Computed values

## β-Si3N4(0001) surface with 6.0 NH2 and 6.0 NH groups per nm², surface N atom (bonded to 3 H and Si; donating an H bond to Cl, donating an H bond to N; level with the adsorbate-free surface's top heavy atom) beside intact adsorbed TaCl5, surface coverage 0.67 nm⁻²
PBEsol ΔSCF on r2SCAN+rVV10 geometries results
remark: its lab check passed, but had no case like this; a bond of the surface opens
core-level N 1s binding energy (from the vacuum level of the adsorbate-free surface, calibrated to one measured line): 404.27 eV
core-level N 1s binding-energy shift (relative to the substrate's own line): 3.72 eV

## α-cristobalite SiO2(101) surface with 4.9 single silanol groups per nm², N atom (in a molecule with no bond to the surface; bonded to 3 C; accepting an H bond from O) of intact adsorbed NMe3, surface coverage 0.61 nm⁻²
HSE06 ΔSCF on r2SCAN+rVV10 geometries results
remark: its lab check passed, but had no case like this
core-level N 1s binding energy (from the vacuum level of the adsorbate-free surface, calibrated to one measured line): 405.64 eV